Simulation summary

| crystal | system | method | remark | IR intensity per cell from the dynamic dipole normal to the surface [km/mol] |
|---|---|---|---|---|
| α-cristobalite SiO2(101) surface with 4.9 single silanol groups per nm² | band of the Si-O stretch of OH bonded to Si (mixed with the bend of OH bonded to Si; motion of the slab's own bonds; 4 modes per cell) at the reacting site before the step O-H* + HfCp(NMe2)3 → O-Hf(C5H5)(NMe2)2* + HNMe2, computational cell 1.6 nm² in area | r2SCAN+rVV10 | not checked against measurements | 470 |
| clean Si(111)-2×2 with adatoms | band of the wag of SiH2 bonded to C and Si (mixed with the rock of CH3 bonded to Si; Si-C stretch of CH3 bonded to Si; one mode per cell) at the reacting site after the step SiH3CH3(g) → SiH2CH3* + H* (at an adatom and the nearest rest atom (bare Si and bare Si)), computational cell 1.5 nm² in area | GGA-PBEsol | not checked against measurements; the product may have lower forms | 7.0 |
| bare β-Si3N4(0001) | band of the rock of CH3 bonded to C (mixed with the rock of CH2 bonded to C and N; the 4th highest in wavenumber of 4 such; one mode per cell) at the reacting site after the step Hf(NEtMe)4 → Hf(NEtMe)3* + NEtMe*, 1.5 nm² cell | rev-vdW-DF2 | not checked against measurements; the product may have lower forms | 0.0 |